Within rev-vdW-DF2//r2SCAN+rVV10, the reaction O-H* + AlEt3 → O-AlEt2* + C2H6 (AlEt3 = triethylaluminium) on methylated amorphous SiO2 (a model of SiOCH), with 2.8 Si-CH3 and 1.4 OH per nm² (1.45 nm² cell) (remark: r2SCAN+rVV10 missed its lab check on barriers; one patch of a glass that a learned potential made; the slab may have a lower form) is found to have an activation barrier from the adsorbed state of 0.27 eV and a transition-state level, with the zero of energy at the separated reactants of -0.69 eV.

The reaction Ru(acac)2(CO)2 → Ru(acac)2(CO)* + CO (Ru(acac)2(CO)2 = bis(acetylacetonato)dicarbonylruthenium) on AlN(0001) with 75% of the surface Al atoms bearing NH2 and 25% bearing NH3 (A = 1.00 nm² per cell) was studied in ωB97M-V//r2SCAN+rVV10 (remark: r2SCAN+rVV10 missed its lab check on barriers; crowded by its periodic images; the polar slab has an unscreened field), where its activation barrier from the adsorbed state equals 1.65 eV.

Within HSE06-D3(BJ)//r2SCAN+rVV10, the reaction AsH3(g) → AsH2* + H* (dissociative adsorption) at the two atoms of one dimer (bare Si and bare Si) on clean Si(001)-2×1, calculated in a cell of four dimers (1.18 nm² cell) (remark: r2SCAN+rVV10 missed its lab check on barriers) is found to have an activation energy from the adsorbed state of 0.65 eV, a ΔE‡ measured from the infinitely separated reactants of -0.54 eV and a reverse reaction barrier of 2.06 eV.

The reaction C4H9S* + H* → BuSH at a full inhibitor layer of butanethiol (bound by BuSH + OH* → C4H9S* + H2O; 3.3 per nm²) on a-HfO2 with an OH site density of 6.7 sites/nm² (A = 1.19 nm² per cell) was studied in HSE06-D3(BJ)//r2SCAN+rVV10 (remark: r2SCAN+rVV10 missed its lab check on layers' densities and losses; one patch of a glass that a learned potential made), where its energy barrier equals 1.06 eV, its ΔE_rxn to the adsorbed products equals 1.05 eV, its reaction energy with products at infinite separation equals 2.60 eV and its E_des of the gaseous product equals 1.55 eV.

The etch step (*N)HfF3 + H2O(g) → *NH + HfF3(OH)(g) (H2O breaking the last Hf-N back bond; once the site has reacted with 2 HF; Hf in place of the reacting Si atom; the site also has a dative bond to *NH2) on β-Si3N4(0001) with 6.0 NH2 and 6.0 NH per nm² (1.50 nm² cell) was studied in rev-vdW-DF2//r2SCAN+rVV10 (remark: r2SCAN+rVV10 missed its lab check on barriers), where its activation energy from the adsorbed state equals 0.59 eV, its transition-state energy minus the sum of the isolated reactant energies equals 0.15 eV, its reverse barrier from the adsorbed products equals 0.93 eV and its overall barrier height (greatest energy of any state above any preceding one, desorption steps included) equals 1.59 eV.

Within optB88-vdW//r2SCAN+rVV10, the reaction Ru(dmbd)(CO)3 → Ru(dmbd)(CO)2* + CO* (Ru(dmbd)(CO)3 = tricarbonyl(2,3-dimethylbutadiene)ruthenium) at a full inhibitor layer of trimethoxy(propyl)silane (bound by Si(nPr)(OMe)3 → SiC5H13O2* + CH3O*; 1.7 per nm²) on clean TiN(100) (A = 1.78 nm² per cell) (remark: not checked against measurements; an unconfirmed saddle; its electronic state is in doubt) is found to have an activation barrier from the adsorbed state of 1.50 eV.

Within RPBE//r2SCAN+rVV10, the reaction Cl* + H* → HCl(g) (recombinative desorption) at neighbouring atoms of two dimers in one row (Si-Cl and Si-H) on Si(001)-2×1 with H background coverage around the reaction site and one C atom just beneath that site (A = 2.36 nm² per surface cell) (remark: r2SCAN+rVV10 missed its lab check on barriers; the saddle may be that of another motion) is found to have an energy barrier of 2.68 eV, a reverse barrier from the adsorbed products of -0.11 eV and an overall kinetic barrier for reaction and desorption (largest cumulative climb between any state and a later one) of 2.79 eV.

The etch step (*Ge)2GeF2 + HF(g) → (*Ge)GeF3 + *GeH (HF breaking the Ge-Ge back bond; once the site has reacted with 1 F2) on Si0.5Ge0.5(100) 2×1 with a single F bonded to each dimer atom (surface area of 1.22 nm² per cell) was studied in HSE06-D3(BJ)//r2SCAN+rVV10 (remark: r2SCAN+rVV10 missed its lab check on barriers; one random arrangement of the alloy), where its activation energy from the adsorbed state equals 1.98 eV, its relative energy of the transition state, with the separated reactants as zero equals 1.54 eV and its Ea,rev equals 1.42 eV.

Within r2SCAN+rVV10, the reaction H2(g) + Cl* → H* + HCl(g) (exchange with a surface group; the two bonds swap partners) at a surface Ge atom on Cl-covered Ge(001)-2×1 (2.56 nm² cell) (remark: not checked against measurements) is found to have an activation energy from the adsorbed state of 1.69 eV, a ΔE‡ measured from the infinitely separated reactants of 1.66 eV and a reverse barrier from the adsorbed products of 1.24 eV.

The reaction Ru(C6H6)(chd) → Ru(C6H6)* + chd (with further changes of bonds; Ru(C6H6)(chd) = (benzene)(1,3-cyclohexadiene)ruthenium) on a-Al2O3 with an OH site density of 7.2 sites/nm² (A = 1.11 nm² per cell) was studied in ωB97M-V//r2SCAN+rVV10 (remark: r2SCAN+rVV10 missed its lab check on barriers; a lower path may exist; crowded by its periodic images; includes a surface proton's move; one patch of a glass that a learned potential made; other bonds change too; the slab has a lower form), where its activation barrier from the adsorbed state equals 2.43 eV.